Simulation summary

formula	space group	case	functional	remark	result
AlGa2Sc3N6	Cm, no. 8	biaxially strained by +0.8% in the (100) plane	GGA-PBE	-	lowest optical phonon at the zone centre (negative if imaginary) 110.7 cm⁻¹; mean electronic relative permittivity 6.376; long-wavelength refractive index (mean over directions) 2.525
TaMoSe4	-	sheet, +1.5% uniaxial strain in its plane, at right angles to a shortest lattice vector	GGA-PBE	-	lowest optical phonon at the zone centre (negative if imaginary) 84.50 cm⁻¹
hexagonal close-packed La	-	-	PET-OMat-S (machine-learned potential)	-	lowest optical phonon at the zone centre (negative if imaginary) 14.01 cm⁻¹
ordered AlSe0.5S0.5	R3m, no. 160	-	PET-OMat-S+D3(BJ) (machine-learned potential)	-	lowest optical phonon at the zone centre (negative if imaginary) 71.22 cm⁻¹
Cd4N6ICl	C2	-	PET-OMat-S (machine-learned potential)	doubtful: it relaxed to a cell whose proportions differ from the given one's by over 8%	lowest optical phonon at the zone centre (negative if imaginary) 13.69 cm⁻¹
Fe2Co4ZnSi	R-3m	-	PET-OMat-S (machine-learned potential)	-	lowest optical phonon at the zone centre (negative if imaginary) 146.6 cm⁻¹
GaAlNP	Pm, no. 6	strained +2.25% in shear between [001] and [100]	PET-OMat-S (machine-learned potential)	-	lowest optical phonon at the zone centre (negative if imaginary) 57.30 cm⁻¹
Ti4CN2	I4/mmm	-	SevenNet-0 (machine-learned potential)	-	lowest optical phonon at the zone centre (negative if imaginary) 203.3 cm⁻¹
GaInS3	C2/m, no. 12	-	SevenNet-l3i5 (machine-learned potential)	-	lowest optical phonon at the zone centre (negative if imaginary) -57.07 cm⁻¹
rutile TiO2	P42/mnm, no. 136	biaxially strained by -1.5% in the (100) plane	rigid-ion Morse (force field)	-	lowest optical phonon at the zone centre (negative if imaginary) 221.3 cm⁻¹
Ge5C3	P3m1, no. 156	-	GFN1-xTB (tight binding)	-	lowest optical phonon at the zone centre (negative if imaginary) 37.99 cm⁻¹
NdNaO2	I41/amd, no. 141	-	MACE-MPA-0 (machine-learned potential)	not the ground state	lowest optical phonon at the zone centre (negative if imaginary) 81.40 cm⁻¹
Cd6S3SeTe2	P3m1	-	Stillinger-Weber (force field)	-	lowest optical phonon at the zone centre (negative if imaginary) 32.17 cm⁻¹
ordered Na0.5Li0.5AlO2	C2/m, no. 12	strained +1.2% in shear between [001] and [010]	SevenNet-l3i5+D3(BJ) (machine-learned potential)	-	lowest optical phonon at the zone centre (negative if imaginary) 205.4 cm⁻¹
ordered W0.5Mo0.5SSe	P-6m2, no. 187	biaxially strained by +1.2% in the (0001) plane	GFN1-xTB (tight binding)	doubtful: it relaxed to a cell whose proportions differ from the given one's by over 8%	lowest optical phonon at the zone centre (negative if imaginary) 23.39 cm⁻¹
PbGe3	P3m1, no. 156	-	SevenNet-l3i5 (machine-learned potential)	-	lowest optical phonon at the zone centre (negative if imaginary) 21.26 cm⁻¹